Simulation summary

compound; case; functional; remark; result
bcc columbium; vacancy-assisted diffusion of substitutional Mg on Nb sites, path: the lowest for long-range travel; r2SCAN; "a rival form or path lies close; the same calculation in PBEsol missed its lab check"; "volume of migration, defined as +∂E_m/∂p -0.5 Å3; biaxial strain sensitivity of the activation energy for migration, (110) plane, tension positive, signed minimum over orientations -83 meV/%; strain derivative of the migration barrier for biaxial strain in the (110) plane (tensile positive), maximum over orientations 64 meV/%; (∂E_m/∂ε)_min over orientations, uniaxial stress along [100], tension positive -21 meV/%; highest change in migration barrier per unit tensile strain over all orientations, uniaxial stress along [100] 13 meV/%"
α-beryllium monoxide; vacancy-assisted diffusion of substitutional Ca on Be sites, path: the lowest for long-range travel within one plane, charge -2; PBEsol; "a rival form or path lies close; not checked against measurements"; "volume of migration, defined as +∂E_m/∂p 1.1 Å3; slope of migration energy vs. tensile biaxial strain in the (001) plane 11 meV/%; (∂E_m/∂ε)_min over orientations, uniaxial stress along [100], tension positive -33 meV/%; highest change in migration barrier per unit tensile strain over all orientations, uniaxial stress along [100] 78 meV/%"